Simulation summary

At the LAK on r2SCAN geometries level, an O atom (bonded to 3 In; 2.79 Å from the defect) at an O vacancy holding one H (charge +1; as H on metal; the missing O was bonded to 1 In, 1 Ga and 1 Zn; nearest metals Zn at 1.9 Å, In at 2.1 Å, Ga at 2.7 Å, Zn at 3.4 Å and Zn at 3.4 Å) in low-density amorphous InGaZnO4 (5.53 g/cm³) (remark: such values missed their lab check; a learned potential made the glass; includes a lasting rearrangement of the glass) shows a ¹⁷O quadrupolar coupling constant C_Q of 2.97 MHz.